First-principles data

[PBEsol] (Ba, Nb) co-doped monoclinic ZrO2 (P21/c) with 3.12% Ba and 6.25% Nb on the cation sites, relaxed lattice parameters and positions (zero stress), one Zr29Nb2BaO64 SQS, no configurational averaging (remark: not checked against measurements): mean electronic dielectric constant = 5.43
[scalar-relativistic r2SCAN] isolated system of two neutral rubidium atoms, lowest unrestricted SCF solution located: expectation value of S² at a separation of 1.3 Å = 6.00, expectation value of S² at a separation of 1.4 Å = 0.00, expectation value of S² at a separation of 1.5 Å = 0.00, expectation value of S² at a separation of 1.6 Å = 0.00, expectation value of S² at a separation of 1.8 Å = 0.00, expectation value of S² at a separation of 2 Å = 0.00
[ωB97M-V/C-PCM//B3LYP-D4] the aqueous cleavage of the B-N bond of B(OH)2-NHB(NH2)2 (a cluster model of boron nitride) by F⁻, 3 further explicit waters, etchant at 1 mol/L, associative path (remark: this method missed its lab check): maximum Gibbs energy rise from the reactants or any minimum to a later transition state at 25 °C = 78.0 kJ/mol, log10 of the Eyring rate constant per bond (s⁻¹) at 25 °C and 1 M etchant = -0.9
[HSE06] MgO (Fm-3m), Pb on Mg's site, in its lowest form at each charge (remark: not checked against measurements): transition level ε(0/+) measured from the VBM = 3.10 eV, ∂(ε(+1/0) − E_VBM)/∂P = 29 meV/GPa, rate of change with pressure of EC − ET for the (+1/0) level = 35 meV/GPa
[HSE06 on r2SCAN geometries] amorphous multicomponent oxide with In, Ga and Zn cations in a mole ratio of 1:1:2, Zn atom (neighbours O at 1.90, 1.92, 2.02 and 2.15 Å; nearest metal Zn at 2.92 Å; 2.46 Å from the defect) at interstitial H (charge +1; as a hydroxyl; nearest metals Zn at 2.3 Å, Zn at 2.5 Å, Ga at 2.5 Å, In at 2.9 Å and Ga at 3.0 Å) (remark: such values missed their lab check; a learned potential made the glass): ⁶⁷Zn quadrupolar coupling constant C_Q = -28.5 MHz, quadrupole asymmetry parameter η = 0.69
[HSE06 + one-dimensional multiphonon theory] beta-Ga2O3, C interstitial defect (C_i), μ_tot(q = +3) = 1 μB, μ_tot(q = +2) = 0 μB, q = +2 in a metastable atomic configuration (remark: one charge is never the lowest (negative U); a lower electronic state was found; one vibration describes it poorly; the host also self-traps holes; other routes probably dominate; the repulsion is overstated; such values missed their lab check badly, and real capture can be far faster): hole capture cross-section σp at room temperature via direct multiphonon emission, defect charge q = +2 before capture = 3e-24 cm², hole capture cross-section σp at 450 K via direct multiphonon emission, defect charge q = +2 before capture = 4.2e-23 cm², direct multiphonon rate coefficient for hole capture at room temperature into the defect with initial charge q = +2 = 1.8e-17 cm³/s, activation energy of the hole capture cross section near 300 K for charge state +2 = 0.19 eV
[ωB97M-V//r2SCAN+rVV10] NiCp2 adsorbed on fluorinated α-Al2O3(0001), with 15.3 bridging F per nm², coverage 0.73 per nm², intact (remark: not checked against measurements): adsorption energy E_ads (negative = exothermic) = -0.45 eV
[r2SCAN+rVV10] initially bare monoclinic ZrO2(-111), after replacing 0.8 O per nm² by 2 Br each, 1.33 nm² cell: vacuum-level shift ΔE_vac from the unmodified surface, with the slab-interior potential as reference = 0.45 eV
[LC-ωPBE-D3(BJ)/SMD//B3LYP-D4 with no outer waters] [TiO(H2O)5]^2+ + H3PO4 <=> [TiO(H3PO4)(H2O)4]^2+ + H2O (aqueous), ligand, in any protonation state: phosphate (remark: not checked against measurements, and ωB97M-V/SMD's mean absolute error on binding constants is 8.1 log units): decimal logarithm of the equilibrium constant K at 25 °C = 0.7
[B2GP-PLYP-D3(BJ)//ωB97X-D3(BJ)] gaseous GeMeI2, name: diiodo(methyl)germanium (remark: not checked against measurements): vertical IP = 7.91 eV, adiabatic ionisation potential (AIP) = 7.13 eV, EA_ad = 3.01 eV
[B2GP-PLYP-D3(BJ)//ωB97X-D3(BJ)] dissociative (e,2e) reaction of gas-phase TeOCl leading to neutral TeCl and the O⁺ ion (remark: not checked against measurements): thermochemical threshold Eth(0 K) = 17.19 eV
[r2SCAN+rVV10] a free-standing (001) film of 6 cation layers cut from polar orthorhombic (Pca21) Hf0.5Zr0.5O2, polar axis c, Hf and Zr in alternate planes, with 1 × (NH2⁻ added on the positive face and H⁺ added on the negative face) per 26 Å² cell (remark: not checked against measurements): γ_surf (mean of both faces, relative to the crystal and free NH3 at 0 K) = 1.64 J/m2, energy with respect to the bulk monoclinic (P21/c) phase and isolated NH3 at 0 K = 491.1 meV per cation, polymorph energy of the bulk from which the slab was cut, measured from the monoclinic (P21/c) bulk = 39.3 meV per cation
[ωB97M(2)//PBE0-D3(BJ)] gas-phase reaction Y(OiPr)3 + H2O → Y(OH)(OiPr)2 + iPrOH (remark: not checked against measurements; the saddle lies below the separated products; the reactants first form a complex; the barrier from the reactants' complex may be much higher): one-step activation enthalpy at 298 K relative to the separated reactants = -79.2 kJ/mol
[transition-state theory on optB88-vdW//r2SCAN+rVV10] clean TiN(100) surface, reaction Ru(EtCp)2 → C14H17Ru* + H* (by C-H scission, on the surface's metal atoms; Ru(EtCp)2 = bis(ethylcyclopentadienyl)ruthenium) at a full inhibitor layer of thiophene (bound by thiophene → C4H3S* + ½ H2; 3.9 per nm²), less one molecule per cell,, A = 1.78 nm², P = 10 Pa (remark: not checked against measurements; assumes that the H is carried off; from a constrained structure, not a true saddle; other bonds change too; with estimated vibrations): lg(r_net / s⁻¹) per site, competing pathways excluded, T = 150 °C = -1.1, lg(r_net / s⁻¹) per site, competing pathways excluded, T = 250 °C = -0.5, lg(r_net / s⁻¹) per site, competing pathways excluded, T = 350 °C = -0.5
[PBEsol] non-polar orthorhombic (Pbcn) HfO2 with Lu on 6.25% of the cation sites and Ta on 6.25% of the cation sites, stress-free, one quasi-random Hf28Lu2Ta2O64 cell (remark: not checked against measurements): calculated band gap (counting any defect levels) = 4.20 eV
[ωB97M-V//ωB97X-D3(BJ)] OH⁺ + SiH(OH)2 + 2e⁻ fragmentation channel of gas-phase SiH(OH)3 under electron impact (remark: not checked against measurements): thermochemical threshold Eth(0 K) = 18.79 eV